Computed values

r2SCAN run on PtAu2O5 in Cmmm, No. 65 finished: crystal density = 9.98 g/cm^3, energy relative to the most stable decomposition products = 82 meV atom⁻¹, atomisation energy per atom = 3.58 eV per atom